Q: What does hybrid DFT (HSE06) give for SbScO3 (space group R3m) (remark: doubtful)?
A: The reciprocal of the direction-averaged inverse hole effective mass is 1.786 m_e.

Q: What does DFT (r2SCAN) give for Al5 Cu2 Ru3 (space group P2/m)?
A: The volume per atom is 13.1 Å³/atom.

Q: What does BLYP+U give for Cl3 Pu1 (space group P6$_{3}$/m) (+4.5% biaxial strain parallel to (0001), zero out-of-plane strain)?
A: The maximum spin magnetic moment on a single atom is 5.124 Bohr magnetons.

Task: estimate the DFT (LDA) result for ordered Ge$_{0.9}$Si$_{0.1}$ (space group I-4).
Answer: E$_{f}$ 0.00 eV atom⁻¹

Q: What does MS-PBEl give for beta-MoGe$_{2}$ (under uniaxial strain of -3.6% in the [100] direction)?
A: The mean density of states in a window of roughly ±0.2 eV centred on E$_{F}$ is 0.238 states/eV per atom, the mean Fermi speed is 4.094 10⁵ m/s, the E(ε) − E(0) is 17.58 meV/atom and the uniaxial stress σ (positive in tension) is -10.26 GPa.

Task: estimate the DFT (r2SCAN) result for Mo1 O6 Zn3 (space group R3) (-2% biaxial strain parallel to (0001)) (remark: without LO-TO splitting).
Answer: maximum zone-center phonon frequency (no LO-TO splitting) 805 cm⁻¹

Task: estimate the HISS result for Bi1 In1 O4 (space group Cmmm) (-0.75% biaxial strain parallel to (001)).
Answer: calculated direct band gap 2.251 eV, E(ε) − E(0) 1.254 meV/atom and avg. in-plane stress (+ = tension) -2.108 GPa

Task: estimate the hybrid DFT (HSE06) result for K1 Na1 O5 S2 (space group P2$_{1}$/m).
Answer: calculated VBM–CBM gap 4.89 eV

Task: estimate the PBE0+SOC result for Cl4 Hg1 In2 Pb1 (space group C2/m).
Answer: volume per atom 31.9 Å³/atom

Task: estimate the PBEsol+DMFT result for Ti3Zn2Cd (space group Cmmm) (on the lattice of Ti3Zn2Ga).
Answer: maximum long-time d-shell magnetic moment in the paramagnetic phase 0.485 Bohr magnetons, largest instantaneous d-shell magnetic moment 1.787 Bohr magnetons and quasiparticle mass enhancement 1.521

Q: What does DFT-PBEsol give for Al2 As1 In1 P2 (space group I-4m2)?
A: The E$_{f}$ is -0.40 eV atom⁻¹.

Q: What does SevenNet-0+D3(BJ) (machine-learned potential) give for Bi2 Sb1 Sc1 Se2 Te4 (space group Pm)?
A: The volume per atom is 30.1 Å³/atom.

Task: estimate the r2SCAN+SOC result for HfNbVN3 (space group Cm).
Answer: E$_{f}$ -1.32 eV atom⁻¹

Task: estimate the DFT (r2SCAN) result for In2SSe2 (space group I41md).
Answer: E$_{f}$ -0.67 eV atom⁻¹

Q: What does PET-OMat-S (machine-learned potential) give for Ca1 Cu2 P1 Si1 (space group I4mm)?
A: The lowest ω$_{opt}$(Γ) (< 0 if imaginary) is 93.89 cm⁻¹.

Task: estimate the DFT (r2SCAN) result for In1 Rh1 Zr4 (space group P4/mmm).
Answer: E$_{f}$ -0.45 eV atom⁻¹